DFT results

Formula  Symmetry  Case  Method  Remark  Result
BaPdGa  P213  -  SevenNet-0 (machine-learned potential)  -  average volume per atom 27.7 Å³ per atom
Rb2CoF4  I4/mmm  (001) surface plane, film thickness 13.7 Å  r²SCAN  -  mean distance to the closest neighbouring atom 2.260 angstrom; slab thickness between the outermost nuclei 10.82 angstrom; minimum nearest-neighbour distance 1.993 angstrom
Ag5BiTe6  C2/m  -  r2SCAN+SOC  doubtful: it includes the strain energy of another functional's geometry  ΔHf -0.05 eV atom⁻¹
ordered Ga0.2Al0.8As0.2Sb0.8  Imm2  -  r²SCAN  -  computed minimum direct band gap 0.963 eV
PtPd  P-6m2  neutral Pt vacancy, 36-site supercell  r²SCAN  -  avg. 1NN radial relaxation around the defect (+ outward, − inward) -0.063 angstrom; displacement d_max of the most displaced host atom 0.076 angstrom
ordered In0.5Ga0.5Se0.5S0.5  Ima2  -  r²SCAN  -  average volume per atom 24.8 Å³ per atom
Ti6C5  -  (110) surface slab, ~9 Å thick, outermost Ti replaced by Hf  HISS  -  work function φ 2.44 eV
K2NiCl4  I4/mmm  (001) surface plane, film thickness 15.0 Å  GGA-PBEsol  doubtful  work function φ 3.93 eV
Ti5Mn4Co  P4/mmm  (110) surface, 6.2 Å film  r²SCAN  doubtful  total magnetic moment per atom 0.69 μB/atom
NbPtCu4  F-43m  Au atom occupying a Cu lattice site, 1 in every 16 substituted  BLYP  doubtful: it includes the strain energy of another functional's geometry  substitutional energy 0.49 eV
Na2CrF4  P21/c  (010) surface, 18.7 Å film  HSEsol  -  IP 4.46 eV
Hf4NiAl  P4/mcc  neutral Hf vacancy, 24-site supercell  r²SCAN  -  density of states within about 0.4 eV of the Fermi energy 0.975 states/eV per atom
GdGa2  P6/mmm  (10-11) surface plane, film thickness 10.8 Å  HSE  -  total magnetic moment per atom 2.41 μB/atom
ThSi2-type YSi2  I41/amd  -  GGA-PBEsol  -  ΔHf -0.63 eV atom⁻¹
CuAs7PS7Br  P2_1/c  Se atom occupying a Br lattice site, 1 in every 4 substituted  HSE12  -  computed maximum gap around the Fermi energy 1.776 eV; total spin magnetic moment of the cell 1 μ_B; maximum site-projected spin moment 0.193 μ_B
UPd2Ga  Pnma  -  DFT-LDA  -  density of states within about 0.4 eV of the Fermi energy 1.935 states/eV per atom; spin polarization P close to the Fermi level 65.23 %; maximum site-projected spin moment 1.762 μ_B
CaTl2Br4  C2/m  (100) surface, 6.1 Å film  GGA-PBEsol  -  electron affinity (EA) 2.96 eV
Zr2ZnIn  I4/mmm  (100) surface plane, film thickness 4.3 Å  r²SCAN  -  mean distance to the closest neighbouring atom 2.834 angstrom; slab thickness between the outermost nuclei 2.592 angstrom; minimum nearest-neighbour distance 2.793 angstrom
Co5Ga4Ge  P4/mmm  -  r²SCAN  doubtful  bulk modulus B0 183 GPa
Mg3Cd3Se4Te2  P1  neutral Cd vacancy (site 2 of 3), vs. pure elements, 24 atoms/cell  r²SCAN  -  formation energy E_f 3.84 eV
YbOBr  P4/nmm  freestanding sheet, N = 2 layers  sX-LDA  4f levels left out  electron affinity (EA) 2.65 eV
Na2LaYTe3S  Pm  -  GGA-PBEsol  -  electron band mass 0.47 m0
Y2Pd6Sb3  P-62m  -  GGA-PBEsol  -  C33 156.3 GPa; C44 35.09 GPa; Poisson's ratio from the Hill-averaged bulk and shear moduli 0.395; vL (polycrystal) 4.021 km s⁻¹; S-wave velocity of the polycrystalline material 1.672 km s⁻¹; θD from the mean sound velocity 207.7 K
ordered Mo1.5W1.5Si  R32  -  PET-OMat-S (machine-learned potential)  -  bulk modulus B0 265 GPa
Zr5Ge3N  P6_3/mcm  -  r²SCAN  -  lattice parameter a 7.995 angstrom; unit cell dimension c 5.661 angstrom
ordered Hf0.25Zr0.5Ti0.25Si2  Amm2  Ta atom occupying a Zr lattice site, 1 in every 8 substituted  PET-OMat-S (machine-learned potential)  -  substitutional energy 1.03 eV
Rb4RhO4  C2/m  -  MACE-MPA-0 (machine-learned potential)  -  G_VRH 13.01 GPa; Hill Young's modulus EH 33.57 GPa; highest zone-center phonon frequency of the computed cell 605.9 cm-1; Poisson's ratio from the Hill-averaged bulk and shear moduli 0.291; vL (polycrystal) 3.242 km s⁻¹; S-wave velocity of the polycrystalline material 1.761 km s⁻¹
ordered FeSi0.75Ge0.25  Im-3m  -  r²SCAN  -  ΔHf -0.10 eV atom⁻¹
CaNi2Ga2  Fmmm  -  DFT-LDA  -  density of states within about 0.4 eV of the Fermi energy 0.595 states/eV per atom
AuCu5Sn6  R-3  (11-20) surface plane, film thickness 7.2 Å  HSE  -  work function φ 4.27 eV
Ag2MnSnS4  I-4  -  r²SCAN  -  lattice parameter a 5.822 angstrom; unit cell dimension c 11.14 angstrom
Ca3TaO6  R-3  neutral O vacancy (site 1 of 2), 40-site supercell  r²SCAN  -  density of states within about 0.4 eV of the Fermi energy 0.750 states/eV per atom